Calculated properties

Mo2Ag2NiAl3 (P4mm) by PBEsol (remark: without LO-TO splitting) => highest-frequency Γ mode without LO–TO splitting 374 1/cm
GeSc2Te4 (I-4m2) by optB88-vdW (remark: without LO-TO splitting) => highest-frequency Γ mode without LO–TO splitting 212 1/cm